hybrid DFT (HSE06) gives ordered In0.5Al0.5P0.5Sb0.5 (Pmm2) a calculated band gap of 0.94 eV.
HISS+SOC gives Zr2PtPdAl2 (P-6m2) (at the lattice parameters of Zr2PtPdGa2) a density of states within about 0.2 eV of the Fermi level of 0.533 states/eV per atom.
DFT (PBEsol) gives Cd5HgSSe5 (R3) a mean electron effective mass of 0.04 m_e.
HISS+SOC gives ordered BeHg0.5Zn0.5Te2 (P3m1) an elastic constant C13 of 29.35 GPa, an elastic constant C33 of 126.0 GPa, an elastic constant C44 of 24.31 GPa, a Poisson's ratio (Hill average) of 0.274, a longitudinal speed of sound in a polycrystal of 3.845 km/s and a transverse speed of sound in a polycrystal of 2.145 km/s.
DFT (r2SCAN) gives MnHfBr6 (R-3) (remark: doubtful) a hole mass (harmonic mean over directions) of 2.339 m_e.
DFT (r2SCAN) predicts that Pd7Cd (Fm-3m) has a lattice constant a of 7.891 Å, a density of 11.59 g/cm³, a mean distance to the nearest neighbour of 2.790 Å, a shortest distance from Pd to its first shell of neighbours of 2.790 Å and a longest distance from Pd to its first shell of neighbours of 2.790 Å.
DFT (PBEsol) predicts that Ga2Al2N3P (Cmm2) (remark: without LO-TO splitting) has a highest zone-center phonon frequency of 597 cm-1.
DFT (r2SCAN) gives Ni3O8 (R-3) (remark: not the ground state; without LO-TO splitting) a highest zone-center phonon frequency of 934 cm-1.
r²SCAN+rVV10 predicts that MoSeTe (R3m) ((0001) in-plane biaxial strain of -3%) has a volume of 22.1 Å³/atom.
SCAN+rVV10 gives CoIr3Sb4Te4 (R3) ((0001)-plane biaxial strain: +2.4%, cell clamped out of plane) a calculated band gap of 0.58 eV.
DFT (r2SCAN) gives Cd2Zr2Zn (I4/mmm) (at the lattice parameters of Mg2Zr2Zn) a resistivity from phonons at 300 K (in the basal plane) of 26.35 μΩ cm, a resistivity from phonons at 300 K (along c) of 79.71 μΩ cm, an electron-phonon coupling constant λ of 0.496 and an electrons' mean free path at 300 K of 5.359 nm.
hybrid DFT (HSE06) predicts that Ga7P5Sb2 (R3m) has a calculated band gap of 0.52 eV.